Computed values

transition-state theory on r²SCAN+rVV10 (no better than guessing on published processes) gives the initial uptake of bis(ethylbenzene)molybdenum with no inhibitor on amorphous MoO3 surface (4.1 OH nm⁻²) representing the native oxide on Mo relative to the amorphous SiO2 surface (4.1 OH nm⁻²) (P_prec = 10 Pa) (remark: this method missed its lab check on sticking probabilities; first steps on ideal surfaces, not a film's selectivity; one patch of a glass that a learned potential made; the limits are for a further step that takes 1 s or no time; the slab has a lower form; this approach missed its lab check on selectivity; uptake on SiO2 is rough; uptake on oxidised Mo may be too high) a lower limit of log10(uptake rate on oxidized Mo / uptake rate on SiO2) at 150 °C of 5.9, a lower limit of log10(uptake rate on oxidized Mo / uptake rate on SiO2) at 250 °C of 5.9, a lower limit of log10(uptake rate on oxidized Mo / uptake rate on SiO2) at 350 °C of 5.9, an upper limit of the base-10 logarithm of the uptake rate on oxidised molybdenum relative to SiO2 at 150 °C of 7.4, an upper limit of the base-10 logarithm of the uptake rate on oxidised molybdenum relative to SiO2 at 250 °C of 9.7 and an upper limit of the base-10 logarithm of the uptake rate on oxidised molybdenum relative to SiO2 at 350 °C of 11.3.